Computed values

Compound, Symmetry, Theory, Remark, Mixing energy relative to Sr₃FeSn₂O₉ and Ba₃FeSn₂O₉ in the P3̄m1 structure [meV atom⁻¹]
BaSr₂FeSn₂O₉, No. 164, hybrid DFT (HSE06), doubtful: the cell and its end members may not have kept one structure, 0.969